Computed values

diamond cubic Si in Fd$\bar{3}$m, complex of a substitutional Pt dopant and a substitutional S dopant, charge +2, atom: Si with 3 Si at 2.34 to 2.36 Å and 1 S at 2.35 Å, 2.4 Å from the defect
functional: PBEsol ΔSCF on r2SCAN geometries
remark: such values missed their lab check; one k-point can split like atoms by about 0.3 eV; the frozen core may make Si's shifts 10 to 20% too large; less sure, as charge may have moved towards the hole
Si 2p core-level binding energy shift from the defect-free crystal: 1.27 eV

HfO$_{2}$/SiO$_{2}$/Si(001) structure with nitridation of the SiO$_{2}$ layer, mean line of the regular Si atoms inside the amorphous SiO2 on the channel's upper face in a stack
functional: r2SCAN ΔSCF on HSE06 geometries
remark: one small model of the interface; the frozen core made Si's shifts 12% too large in test molecules; includes this model's interface dipole
Si 2p core-electron binding energy shift (ΔCEBE), with the average inside the silicon set to zero: 3.75 eV

alpha-quartz SiO2 in P3221, P on Si's site next to S on O's site, charge -1, atom: Si with 3 O at 1.63 to 1.64 Å and 1 S at 2.01 Å, 1.9 Å from the defect
functional: r2SCAN ΔSCF
remark: such values missed their lab check; the frozen core may make Si's shifts 10 to 20% too large
Si 2p core-level binding energy shift from the defect-free crystal: -2.15 eV
initial-state Si 2p binding-energy shift with respect to the pristine crystal: -1.61 eV
final-state contribution to the Si 2p core-level shift relative to the perfect crystal: -0.54 eV

amorphous HfO$_{2}$ film on amorphous SiO$_{2}$, Si atom (bonded to 4 O at 1.61 to 1.64 Å; 5.6 Å from the defect's centre; 5.3 Å into the amorphous SiO2 from the interface) at interstitial H (charge -1; 3.0 Å into the amorphous SiO2 from the interface) in a stack
functional: HSE06 ΔSCF
remark: atoms' shifts narrowly missed their lab check; one small model of the interface; includes a wider rearrangement of the stack; the frozen core made Si's shifts 12% too large in test molecules
Si 2p BE shift vs. the same atom without the defect: -0.01 eV

SiO$_{2}$/Si$_{0.75}$Ge$_{0.25}$(001) system with the in-plane lattice parameter fixed to that of Si, Si atom (bonded to 1 O at 1.68 Å and 3 Si at 2.38 to 2.59 Å; 1.4 Å from the defect's centre; 0.4 Å into the Si0.75Ge0.25 from the interface) at an O vacancy (charge 0; 0.7 Å into the amorphous SiO2 from the interface) in a stack
functional: HSE06 ΔSCF
remark: atoms' shifts narrowly missed their lab check; one small model of the interface; the alloy is an ordered stand-in; the frozen core made Si's shifts 12% too large in test molecules
Si 2p BE shift vs. the same atom without the defect: -0.43 eV

SiO2 on the polar faces of 4H-SiC (model 2), Si atom (bonded to 4 C at 1.80 to 1.91 Å; 1.8 Å from the defect's centre; 1.4 Å into the 4H-SiC from the interface at the C face (000-1) of 4H-SiC) at a C dangling bond (backed by three Si) (charge -1; 0.8 Å into the 4H-SiC from the interface at the C face (000-1) of 4H-SiC) in a stack
functional: r2SCAN ΔSCF on HSE06 geometries
remark: atoms' shifts narrowly missed their lab check; one small model of the interface; the frozen core made Si's shifts 12% too large in test molecules
Si 2p BE shift vs. the same atom without the defect: -0.94 eV

β-Si3N4 in P63/m, Ti on Si's site next to interstitial H, charge +1, atom: Si with 4 N at 1.71 to 1.79 Å, 2.2 Å from the defect
functional: HSE06 ΔSCF on r2SCAN geometries
remark: such values missed their lab check; the frozen core may make Si's shifts 10 to 20% too large
Si 2p core-level binding energy shift from the defect-free crystal: 0.84 eV

SiO$_{2}$ on (001)-oriented Si, Si atom (bonded to 1 O at 1.67 Å and 3 Si at 2.36 to 2.57 Å; 1.4 Å from the defect's centre; 0.6 Å into the Si from the interface) at an O vacancy (charge 0; 0.5 Å into the amorphous SiO2 from the interface) in a stack
functional: r2SCAN ΔSCF on HSE06 geometries
remark: atoms' shifts narrowly missed their lab check; one small model of the interface; the frozen core made Si's shifts 12% too large in test molecules
Si 2p BE shift vs. the same atom without the defect: -0.55 eV